DFT results

crystal	case	method	remark	number of the slab's bonds left broken (between the atoms that remain, after relaxing)	number of new bonds in the slab (between the atoms that remain, after relaxing)
fluorinated monoclinic HfO2(-111), with 18.3 F per nm²	one impact of a neutral 75 eV Ar atom, incident along the normal, aimed at a point 0.1 Å from the middle of the widest gap between the top atoms, on a line that passes 1.73 Å from F 1.0 Å above the top and 1.85 Å from F 0.3 Å above the top, slab at 0 K	r2SCAN molecular dynamics	not checked against measurements; an atom too slow to escape was removed all the same; one trajectory, not a mean	13	10